| crystal | case | method | remark | result |
|---|---|---|---|---|
| reaction TaCp2* → Ta(cyclo[CCHCHCHCH])(Cp)* + H* on N-terminated ε-TaN(10-11) | - | harmonic transition-state theory on optB88-vdW//rev-vdW-DF2 | the same calculation in rev-vdW-DF2 missed its lab check on barriers; an adsorbate's ring lies on the surface, and has nearly left its metal; the barrier may be too low, as DFT didn't follow the whole path; the barrier may be far too high, as the path may not begin at the reactant's lowest pose | log10 of the reverse rate constant in s⁻¹ at 300 °C, per site at unit coverages -2.1 |
| Hf(NH)I3(a) → HfNI3(a) + H(a) on HfN(100)-Hf/N | - | RPBE//rev-vdW-DF2 | - | reaction barrier measured from the adsorbed reactant 1.84 eV |
| SiH3(NiPr2)/fluorinated rutile-SnO2(110) (F_t 4.7 nm⁻², F_br 4.7 nm⁻²) | molecular adsorbate, areal density 0.78 nm⁻² | r2SCAN+rVV10 | the gap nearly closes, so it's sensitive to the cell and method; at best metastable, as a reacted form is lower in r2SCAN+rVV10 | E_ads,nl (nonlocal dispersion part of the adsorption energy) -0.48 eV |
| hydroxylated bixbyite In2O3(111), with 3.4 bridging OH per nm² | C atom (in C2H3O2; bonded to 3 H and C) of reacted acetic acid (split into C2H3O2 (on In) and H (on O)), coverage 0.56 per nm² | r2SCAN ΔSCF on r2SCAN+rVV10 geometries | other products may be lower | binding energy Eb of the carbon 1s level with respect to the vacuum level of the surface without adsorbates (calibrated to one measured line) 290.01 eV |